r2SCAN gives Cl_O in low-density a-InGaZnO4 (4.75 g/cm³) (mean of the values at the individual sites) (remark: a learned potential made the glass; not checked against measurements; some of its traps are shallow in r2SCAN, and may ionise in a larger cell) a (−1/+1) defect level below the bottom of the conduction band of -0.25 eV.

transition-state theory on r2SCAN+rVV10 gives bis(ethylcyclopentadienyl)ruthenium adsorbed on a full inhibitor layer of acetic acid (bound by AcOH → C2H3O* + O* + ½ H2; 3.9 per nm²) on clean (110) surface of molybdenum (in-plane cell area 1.54 nm², pressure of the gas 10 Pa) (remark: not checked against measurements; with estimated vibrations) a base-10 logarithm of the equilibrium fractional coverage of the intact adsorbate at 250 °C, without reactions of -5.2.

r2SCAN predicts that a Ga atom (with a share of the trapped electrons; neighbours O at 1.82, 1.88 and 1.89 Å; nearest metal Ga at 2.59 Å; 1.58 Å from the defect) at an O vacancy (charge 0; the missing O was bonded to 2 Ga and 1 Zn; nearest metals Ga at 1.4 Å, Ga at 1.6 Å, Zn at 1.7 Å, Zn at 3.3 Å and Zn at 3.4 Å) in amorphous Ga-Zn oxide (Ga:Zn = 1:5) (remark: a learned potential made the glass) has a s-electron gain inside the atomic sphere vs. the same atom with no defect of 0.05.

PBEsol gives an isolated Cu adatom at the A-type step (square microfacet) of Ru(0001) (remark: the same calculation in r2SCAN+rVV10 missed its lab check on barriers) an E_d on the upper terrace (hop mechanism) of 0.125 eV, a step-edge diffusion barrier (hopping along the step's foot) of 0.550 eV, an energy barrier for an adatom at the upper step edge to hop down to the lower terrace of 0.441 eV and an Ehrlich–Schwoebel barrier for hopping (step-descent saddle energy minus terrace saddle energy) of 0.385 eV.

r2SCAN+rVV10 predicts that the reaction O-H* + HfCl4 → O-HfCl3* + HCl at a full inhibitor layer of hexanethiol (bound by HexSH + OH* → C6H13S* + H2O; 4.2 per nm²), less one molecule per cell, on a-HfO2 with an OH site density of 6.7 sites/nm² (A = 1.19 nm² per cell) (remark: an unconfirmed saddle; one patch of a glass that a learned potential made) has a H–Cl distance between the reacting atoms in the transition state of 2.20 Å, a Hf–O distance between the reacting atoms in the transition state of 3.01 Å, an O–H distance between the reacting atoms in the transition state of 0.97 Å and a Hf–Cl distance between the reacting atoms in the transition state of 2.43 Å.

r2SCAN+rVV10 gives the band of the bend of SiH bonded to three C (mixed with the motion of the slab's own bonds; skeletal bend at C bonded to four Si; the 3rd highest in wavenumber of 3 such; one mode per cell) at the reacting site after the step SiH4(g) → SiH3* + H* (at two bonded surface atoms (bare Si and bare C)) on H-terminated 4H-SiC(11-20) (apart from the reaction site) (in-plane cell area of 1.1 nm²) (remark: the product may have lower forms; less sure, as it couples to atoms that were held) a contribution of the assigned motion to the band of 25 %.

LC-ωPBE-D3(BJ)/SMD//B3LYP-D4 predicts that the aqueous oxidation of the Ge-Si bond of Ge(SiH3)(OH)2-SiH3 (a cluster model of SiGe) by HOCl (3 further explicit waters, etchant at 1 mol/L, multistep oxidation) (remark: this method missed its lab check; the change with temperature is unreliable; ωB97M-V's barriers for Ge and SiGe are far above those from measured etch rates) has a log10(k_Eyring/s⁻¹) per bond at 80 °C with 1 mol/L etchant of -1.0.

PBEsol ΔSCF on r2SCAN+rVV10 geometries predicts that a surface Si atom (bonded to 3 Co and Si, and to N of the adsorbate; 0.1 Å above the adsorbate-free surface's top heavy atom) beside reacted SiH2(NEt2)2 (split into C8H21N2Si (on Co and Si) and H (on Co)) on clean CoSi2(111) surface with Si–Co–Si trilayer termination (surface concentration Γ = 0.91 nm⁻²) (remark: its lab check passed, but had no case like this; other products may be lower) has a Si 2p3/2 core-level binding energy (CLBE, Fermi-level reference, aligned to one measured peak) of 99.66 eV and a Si 2p3/2 chemical shift referenced to the substrate's own Si 2p3/2 line of 0.08 eV.

PBEsol on rescaled r2SCAN geometries gives the V_Al–H complex in AlRu in #221 (remark: not checked against measurements; the lone vacancy reconstructs, with one Ru atom moved from its own site to a site of Al) a log10 of the vacancy-to-host-atom ratio at which half of the hydrogen is trapped at 100 °C of -8.4, a log10 of the vacancy-to-host-atom ratio at which half of the hydrogen is trapped at 400 °C of -4.7 and a log10 of the vacancy-to-host-atom ratio at which half of the hydrogen is trapped at 800 °C of -3.0.

r2SCAN+rVV10 predicts that the ligand transfer F* + SiCl2(CH3)2 → Cl* + SiFCl(CH3)2, which hands Cl to a top In atom (originally bonded to 3 O and 3 F) on fluorine-terminated bixbyite-type In2O3(111) with a F surface density of 3.4 nm⁻² (surface area of 1.78 nm² per cell) (remark: this method missed its lab check on barriers) has an activation energy E_a, referenced to the adsorbed state of 0.78 eV, an E_TS − E_separated reactants of 0.30 eV, a reverse barrier from the adsorbed products of 1.65 eV and an E_a,overall (largest rise from any state to a later one, incl. desorption) of 0.78 eV.

PBEsol on HSE06 geometries gives Ir(Si) in c-Si (charge 0, spin 1/2, about C3v symmetry, nucleus: Ir with 4 Si at 2.31 to 2.34 Å, part of the defect and with the most spin) (remark: transition-metal guests' couplings missed their lab check; much of the isotropic part may be the PAW potential's error; the PAW potential made test molecules' isotropic parts too large; the orbital term is left out, and may be large; the isotropic part lacks core polarization) an isotropic ¹⁹³Ir hyperfine coupling a of -2.40 MHz.

r2SCAN + Boltzmann transport predicts that Pnma Rh2Si(010) with a flat, clean surface (surface cell area 80 Å²) (remark: this method missed its lab check on pure metals) has a surface diffuseness 1 − p (0 = fully specular) of 0.442, a current-direction-averaged slope of film resistivity versus inverse thickness per surface, thick-film limit of 10.39 μΩ cm nm, a dρ/d(1/t) per surface in the thick-film limit, J ∥ [100] of 14.69 μΩ cm nm, a dρ/d(1/t) per surface in the thick-film limit, J ∥ [001] of 6.09 μΩ cm nm, a pre-relaxation diffuseness 1 - p of electron scattering (0 if perfectly specular) of 0.473 and a (ρ − ρ_bulk)·d per surface of a thick film in the fully diffuse limit of 23.51 μΩ cm nm.

r2SCAN-D4//ωB97X-D3(BJ) predicts that the ligand-exchange pathway from RhCl(PF3)2 + SiH2Cl2 to RhH(PF3)2 + SiHCl3 in the gas phase (remark: not checked against measurements) has a ΔH_r(T = 298 K) of 11.2 kJ/mol.

HSE06 gives B_Se in free-standing monolayer 2H-MoSe2 a lowest-energy charge state for a mid-gap Fermi level of -1 e, an upper limit of the stable charge-state range of 0.00 e and a most negative stable charge state of -1 e.

PBE0-D3(BJ)//ωB97X-D3(BJ) gives the gas-phase reaction MoCl5 + SiF(OH)(OSiH3)2 → Mo(OSiF(OSiH3)2)Cl4 + HCl (second reactant: a molecular model of a silanol beside a fluoride; surface modeled: silica) (remark: not checked against measurements) a ΔH‡(298 K) relative to separated reactants on the doublet surface of -3.3 kJ/mol.

r2SCAN+rVV10 gives the band of the Si-O stretch of OH bonded to Si (mixed with the motion of the slab's own bonds; 2 modes per cell) at the reacting site after the step O-MoCl4* + H2O → O-MoCl3(OH)* + HCl (earlier: MoCl5 binds at O-H and loses Cl as HCl) on (101)-oriented alpha-cristobalite SiO2 with 4.9 Q3 Si-OH surface sites per nm² (in-plane cell area of 1.6 nm²) (remark: the product may have lower forms) an average interatomic distance in the bonds that stretch of 1.630 Å, a k_∥ (Cartesian, interatomic, along the bond) of 25.6 eV/Å² and a contribution of the assigned motion to the band of 64 %.